Crystal & Symmetry & Case & measured & Theory & Result \\
\hline
BaCS3 & Pnma & - & - & GGA-PBE & formation energy -0.75 eV/atom \\
Br6 Na2 Pt1 & R-3 & - & Br6 Na2 Pt1 (phase not stated): formation enthalpy -221.8 kcal/mol (298 K) & r2SCAN+rVV10 & formation energy -1.00 eV/atom \\
Li3Y2Ni2Sb3 & Imm2 & no spin & - & r2SCAN meta-GGA & formation energy -0.75 eV/atom \\
Co1 In1 Li2 O4 & C2/m & - & - & r2SCAN meta-GGA & cell volume per atom 9.4 Å³/atom \\
rock-salt CaS & Fm-3m & - & - & r2SCAN meta-GGA & G 43 GPa; tensile modulus 105 GPa \\
B3 Cd4 O10 Y1 & Cm & - & - & HSE06 hybrid DFT & magnetic moment per atom 0.00 μ_B/atom \\
Bi2 Li3 Sn1 & I41/amd & - & - & r2SCAN meta-GGA & magnetic moment per atom 0.00 μ_B/atom \\
Al1 F6 V1 & R-3 & - & - & r2SCAN meta-GGA & magnetic moment per atom 0.25 μ_B/atom \\